Computed values

When an ordered monolayer of the phosphonic acid C10H6F17O3P (R-PO(OH)2 → RPO3H* + ½ H2, R = 1H,1H,2H,2H-perfluorodecyl) on clean Cu(111) (3.04 molecules/nm², 1 per cell) is calculated with optB88-vdW on rev-vdW-DF2 geometries (remark: this kind of calculation missed its lab check; such changes were mostly too negative; noisy by about 0.05 eV), the change in work function on coating is 0.22 eV.